{"formula": "RbBr2Cl", "sg": "#160", "xc": "r2SCAN+rVV10", "theoretical minimum direct band gap [eV]": 2.57}